First-principles data

r2SCAN+D3(BJ)-ATM run on LuLiSiCO₆ in R3, no. 146 (remark: doubtful: the cell and its end members may not have kept one structure) finished: ΔE_mix vs. R3̄ LiLuC₂O₆ and R3̄ LiLuSi₂O₆ = 114.3 meV atom⁻¹